Calculated properties

SiC [P6₃mc], Si-site Ta at the Si-core 90° partial (Shockley type, basal plane), 4H polytype, Burgers vector 1/3⟨1-100⟩, line along ⟨11-20⟩, glide plane (0001), core structure: glide set, with the double-period reconstruction, one defect per 12.3 Å of line / r2SCAN meta-GGA / distance from Ta to its nearest atom (at the core, charge +1): 2.04 Å / Löwdin charge of Ta (at the core, charge +1): 1.28 e / distance of its best site from the core's centre (charge +1): 2.0 Å / excess Voronoi volume of its best site in the clean core (charge +1): 8.1 %